| compound | space group | system | theory | result |
|---|---|---|---|---|
| HgZnSSe | R3m | +1% (0001) biaxial strain | PBEsol | length of lattice vector a 4.110 Å; c lattice constant 19.80 Å; ρ_calc 6.483 g/cm^3; nearest-neighbor distance averaged over all atoms 2.411 Å; minimum first-shell coordination distance d_min of Hg 2.544 Å; maximum first-shell Hg–neighbour separation r_max 2.639 Å |
| CoPd3Fe2 | Amm2 | - | WC | magnetic moment 1.42 μ_B/atom |